Crystal & Symmetry & Method & Remark & Enthalpy of formation [eV/atom] \\
\hline
SrMoF6 & C2/m & HSE06 & doubtful: it includes the strain energy of another functional's geometry & -3.2 \\